Calculations on a neutral oxygen vacancy (site 5 of 10) in NbSeO5 (space group P1) (cell size N_atoms = 28) with optB88-vdW yield a theoretical widest gap near the Fermi level of 2.806 eV and a theoretical gap between filled and empty levels of 2.806 eV.

With PET-OMat-S (machine-learned potential), we obtain for Co5GaAl4 (space group P4/mmm) a volume of 11.7 Å³ per atom.

With DFT-r2SCAN, we obtain for ordered In0.25Al0.75P0.75Sb0.25(11-20) (space group R3m) (film 4.1 angstroms in thickness) an electron affinity of 3.59 eV.

With r²SCAN+SOC, we obtain for La4CuZn (space group P4/mmm) a density of states within about 0.4 eV of the Fermi level of 1.211 states/eV per atom.

With r²SCAN+rVV10, we obtain for Se substituting for S (2-fold site) in stibnite Sb2S3 (space group Pnma) (1 in 24) (remark: doubtful: it includes the strain energy of another functional's geometry) a substitution energy of 0.19 eV.

Calculations on ZnCdMgTe3 (space group Cm) with DFT-PBEsol yield a transverse speed of sound in a polycrystal of 1.739 km/s and an elastic Debye temperature of 183.6 K.

Calculations on a neutral carbon interstitial defect in Cr2Mo3N5 (space group P-6m2) (cell size N_atoms = 40) with DFT-r2SCAN yield a density of states within about 0.4 eV of the Fermi level of 0.625 states/eV per atom.

With LDA+SOC, we obtain for the (111) surface of UIr3 (space group Pm-3m) (6.9 Å film) a density of states within about 0.2 eV of the Fermi level of 1.265 states/eV per atom.

Calculations on Ga2IrSr2 (space group C2/m) with DFT-PBEsol (remark: without LO-TO splitting) yield a highest zone-center phonon of 204 cm⁻¹.

Calculations on a neutral hydrogen interstitial defect in ZnSnSe2 (space group Pmmn) (relative to the pure elements, supercell of 32 atoms) with MACE-MPA-0 (machine-learned potential) yield a formation energy of 1.34 eV.

With DFT-HSE06, we obtain for BaLiP(11-20) (space group P6_3/mmc) (film 11.2 angstroms in thickness) a theoretical band gap of 1.31 eV.

With DFT-r2SCAN, we obtain for a phosphorus atom occupying a sulfur lattice site in In2S2Te (space group I4_1md) (on 1 of 12 sublattice sites) (remark: doubtful: the moment doesn't fit the electron count, so bands are partly filled on this k-mesh) a net spin moment of the cell of 0.556 μB and a largest spin moment on one atom of 0.140 μB.

Calculations on an yttrium atom occupying a calcium lattice site in Ir3RuCa2Si4 (space group P-4m2) (on 1 of 8 sublattice sites) with r²SCAN+SOC yield a density of states within about 0.4 eV of the Fermi level of 0.432 states/eV per atom.

Calculations on the (11-20) surface of Zr4CuC2N (space group R-3m) (4.9 Å film) with DFT-r2SCAN yield a density of states within about 0.2 eV of the Fermi level of 0.474 states/eV per atom.

Calculations on Ca substituting for Na in Na2AgP (space group Cmcm) (1 in 16) with r²SCAN+rVV10 yield a theoretical widest gap near the Fermi level of 0.919 eV and a theoretical gap between filled and empty levels of 0.000 eV.

Calculations on Al5Ni2Rh2Ir(11-20) (space group R3m) (film 4.2 angstroms in thickness) with DFT-HSE06 (remark: doubtful: it includes the strain energy of another functional's geometry) yield a surface energy of 1.99 J/m².